Computed values

When TbNi2Sb2 (P4/nmm) is calculated with r2SCAN meta-GGA, the ratio of absorption cross-section to particle volume for a small sphere suspended in water at wavelengths of 400 to 700 nm is 17 μm²/μm³ and the ratio of absorption cross-section to particle volume for a small sphere suspended in water at wavelengths of 700 to 1350 nm is 6.8 μm²/μm³.
When Ta$_3$In (P4/mmm, No. 123) is calculated with r2SCAN meta-GGA, the ratio of absorption cross-section to particle volume for a small sphere suspended in water at wavelengths of 400 to 700 nm is 11 μm²/μm³ and the ratio of absorption cross-section to particle volume for a small sphere suspended in water at wavelengths of 700 to 1350 nm is 3.8 μm²/μm³.